{"compound": "methylated amorphous SiO2 (a model of SiOCH), with 2.8 Si-CH3 and 1.4 OH per nm²", "system": "FC6H4NH2 adsorbed, 1.45 nm² cell", "method": "transition-state theory on ωB97M-V//r²SCAN+rVV10", "remark": "not checked against measurements; one patch of a glass that a learned potential made; the slab may have a lower form", "Arrhenius activation energy of molecular desorption (250 °C) [eV]": 0.88, "log10 of the rate constant of molecular desorption in s⁻¹ (150 °C)": 7.2, "log10 of the rate constant of molecular desorption in s⁻¹ (250 °C)": 9.3, "log10 of the rate constant of molecular desorption in s⁻¹ (350 °C)": 10.6, "log10 of the rate constant of molecular desorption in s⁻¹ (450 °C)": 11.6}
{"compound": "gaseous PtOF", "system": "name: fluorooxoplatinum", "method": "ωB97M-V//ωB97X-D3(BJ)", "remark": "a ground state's spin is unsure; spin-contaminated", "change in the cation's energy on relaxing from the neutral's geometry [eV]": -0.29}